compound; symmetry; case; theory; remark; result
α-quartz SiO2; P3221; C on Si's site next to interstitial H, charge +1, C1 symmetry, local vibrational mode: the 3rd highest of 6; r²SCAN; its lab check passed, but had no case like this; "harmonic vibrational frequency 1503 cm⁻¹; harmonic LVM frequency (defect carbon as ¹³C instead of ¹²C) 1465 cm⁻¹"
hydroxylated α-Al₂O₃(0001) surface with 15.3 bridging OH groups per nm²; -; "band of the rock of CH3 bonded to Si (mixed with the bend of OH bonded to two Al; the higher in wavenumber of 2 such; 4 modes per cell) at the reacting site after the step O-H* + SiMe2(NMe2)2 → O-SiMe2(NMe2)* + HNMe2, simulation cell of 1.4 nm²"; GGA-PBEsol; "such values missed their lab check in r2SCAN+rVV10; the product may have lower forms"; harmonic band position averaged over modes with intensities as weights 769 cm⁻¹
4H-SiC; P6₃mc; B–F complex (B_Si–Fᵢ), 4H polytype, charge 0, Cs symmetry, local vibrational mode: the 2nd highest of 4, mostly of atoms other than the defect's F and B, in a phonon gap; HSE06 at r²SCAN's lattice; "its lab check passed, but had no case like this; the structure may be metastable in r2SCAN"; harmonic vibrational frequency 735 cm⁻¹
ZnO; -; Na–H complex (Na_Zn–Hᵢ), charge 0, Cs symmetry, local vibrational mode: the 2nd highest of 4, a bend or wag of H across its bond to O; PBEsol at r²SCAN's lattice; -; harmonic vibrational frequency 854 cm⁻¹
hydroxylated bixbyite In₂O₃(111) surface with 3.4 bridging OH/nm²; -; band of the O-H stretch of OH bonded to three In (one mode per cell) at the reacting site before the step O-H* + MoO2Cl2 → O-MoO2Cl* + HCl, simulation cell of 1.8 nm²; rev-vdW-DF2; such values missed their lab check in r2SCAN+rVV10; harmonic frequency 3653 cm⁻¹
diamond cubic Si; Fd-3m; C on Si's site next to N on Si's site, charge 0, C3v symmetry, local vibrational mode: the highest of 2, 2-fold degenerate; HSE06 at r²SCAN's lattice; -; harmonic mode frequency ω (64-site supercell, Brillouin zone sampled at one point) 735 cm⁻¹
Ge(111) slab with a single H atom adsorbed on every top-layer atom; -; band of the Ge-H stretch of GeH bonded to three Ge (9 modes per cell), simulation cell of 1.2 nm²; r²SCAN+rVV10; -; "harmonic band position averaged over modes with intensities as weights 2057 cm⁻¹; anharmonic frequency (Morse estimate) 1976 cm⁻¹; harmonic frequency of the deuterated isotopologue (D replacing H) 1464 cm⁻¹"
zinc-blende SiGe; -; H interstitial (Hᵢ), an ordered alloy, charge -1, C3v symmetry, local vibrational mode: the 3rd highest of 3, mostly of atoms other than the defect's H, 2-fold degenerate; PBEsol at r²SCAN's lattice; -; harmonic mode frequency ω (64-site supercell, Brillouin zone sampled at one point) 413 cm⁻¹
hydroxyl-terminated monoclinic HfO₂(1̄11) with 2.3 terminal and 2.3 bridged OH per nm²; -; "band of the symmetric C-H stretch of CH3 bonded to Si (the higher in wavenumber of 2 such; one mode per cell) at the reacting site after the step O-H* + SiMe2(NMe2)2 → O-SiMe2(NMe2)* + HNMe2, simulation cell of 1.3 nm²"; rev-vdW-DF2; "such values missed their lab check in r2SCAN+rVV10; the product may have lower forms"; harmonic frequency 2935 cm⁻¹
β-Si₃N₄(0001) with NH₂ and NH coverages of 6.0 and 6.0 nm⁻²; -; "band of the Si-N stretch of NH2 bonded to Si (mixed with the motion of the slab's own bonds; one mode per cell) at the reacting site after the step N-MoF5* + NH3 → N-MoF4(NH2)* + HF (earlier: MoF6 binds at N-H and loses F as HF; one surface proton had also moved), simulation cell of 1.5 nm²"; GGA-PBEsol; "such values missed their lab check in r2SCAN+rVV10; the product may have lower forms; less sure, as it couples to atoms that were held"; harmonic frequency 836 cm⁻¹
Ru(0001), with a quarter layer of O in hcp hollows (2×2); -; band of the antisymmetric Ru-O stretch of O bonded to three Ru (8 modes per cell), simulation cell of 1.0 nm²; rev-vdW-DF2; such values missed their lab check in r2SCAN+rVV10; harmonic band position averaged over modes with intensities as weights 404 cm⁻¹
GaN; -; P–H complex (P_N–Hᵢ), charge -1, Cs symmetry, local vibrational mode: the 3rd highest of 3; HSE06 at r²SCAN's lattice; -; harmonic vibrational frequency 1222 cm⁻¹